{"formula": "Mo₃Se₂I₂", "sg": "R3", "xc": "r2SCAN", "net magnetic moment μ [μB per atom]": 0.00}